First-principles data

Ac2O2(C4O4) (space group C2/m) | r2SCAN+rVV10 | atomic volume 14.3 Å3/atom